Calculated properties

According to r²SCAN, a largely disordered Mg$_3$Ni electrode on a-ZrO$_2$, with 2 O/nm² at the interface (remark: a learned potential made the glass; this method failed its lab check) has an effective gate work function φ$_m$,eff of 3.699 eV. According to r2SCAN with HSE06 band edges, a VSi$_2$/AlP (110) Schottky contact (remark: this method failed a lab check: a barrier's change between two contacts on one III–V crystal; this method failed a lab check: a barrier's change between two nitrides or other such compounds on Si or Ge) has a Φ$_{Bn}$ of 0.90 eV and a Φ$_{Bp}$ of 1.36 eV. At the r2SCAN+rVV10 level, LiNbO$_3$ (11$\bar{2}$0) on a ZnSnF$_6$ (11$\bar{2}$0) substrate shows a work of interfacial separation of 0.98 J/m^2, a shortest nearest-neighbor distance across the interface of 1.90 Å and a potential step due to the interface dipole of -1.34 eV. At the r2SCAN+rVV10 with HSE06 band edges level, the SiO$_2$ (101) (P4$_1$2$_1$2)/AgAlS$_2$ (110) interface shows a valence band offset ΔE$_v$ (positive if lower in AgAlS$_2$) of -3.11 eV and a conduction band offset ΔE$_c$ (positive if lower in AgAlS$_2$) of 1.25 eV. According to r2SCAN+rVV10 with HSE06 band edges, HfH$_2$ (101)/SrSe (100) (remark: this method failed a lab check: a barrier's change between two metals on one substrate) has a Φ$_{Bn}$ of 0.67 eV and a Φ$_{Bp}$ of 2.26 eV. According to r²SCAN, ScSi on AlN(10-10) has a specific interface energy γ$_i$ of 1.39 J/m^2. According to dielectric-dependent PBE0, a-Y$_{0.8}$Si$_{0.2}$O$_{1.37}$N$_{0.15}$ on top of GaN (remark: a learned potential made the glass) has a calculated gate dielectric bandgap of 5.243 eV. At the r2SCAN+rVV10 with HSE06 band edges level, monolayer HfNI stacked on monolayer ZrNBr shows a conduction band offset ΔE$_c$ (positive if lower in ZrNBr) of 0.588 eV. At the HSE06 with spin–orbit coupling level, the Hg$_{0.375}$Cd$_{0.625}$S$_{0.0625}$Se$_{0.9375}$/CdS heterojunction, pseudomorphic on ZnTe(110) shows a conduction band offset ΔE$_c$ (positive if lower in Hg$_{0.375}$Cd$_{0.625}$S$_{0.0625}$Se$_{0.9375}$) of 0.410 eV, a valence band offset ΔE$_v$ (positive if lower in CdS) of 0.624 eV, a calculated band gap E$_g$ of Hg$_{0.375}$Cd$_{0.625}$S$_{0.0625}$Se$_{0.9375}$ of 0.737 eV and a calculated band gap E$_g$ of CdS of 1.770 eV. According to r2SCAN+rVV10 with HSE06 band edges, the BiOI (001)/BeO (10$\bar{1}$0) interface has a valence band offset ΔE$_v$ (positive if lower in BeO) of 1.47 eV. According to HSE06, I-42d CuInSe2(110) on F-43m CdS(110) has a valence band offset ΔE$_v$ (positive if lower in CdS) of 1.24 eV. In experiments on the interface of CdS with CuInSe2 (chalcopyrite), the valence band offset is 0.8 eV (in size, single crystal, (011) face, 298 K, CdS deposited at room temperature, non-reactive interface, photoelectron spectroscopy). At the r2SCAN+rVV10 level, TiAl (110) on an AgInTe$_2$ (001) substrate shows a shortest nearest-neighbor distance across the interface of 2.73 Å and a potential step due to the interface dipole of -1.29 eV.